First-principles data

According to DFT-PBE, orthorhombic ordered ZnSe0.5Te0.5 (Amm2) has a crystallographic density Dx of 5.942 g cm⁻³, a mean nearest-neighbour distance of 2.566 angstrom, an a of 5.234 angstrom, a cell length b of 5.483 angstrom, a lattice parameter c of 6.570 angstrom and a mean distance between the zinc site and the 5 closest atoms of 2.735 angstrom. According to vdW-DF2, a sheet of HfSnSe4 (remark: doubtful: it includes the strain energy of another functional's geometry) has an E_f of -0.6 eV atom⁻¹.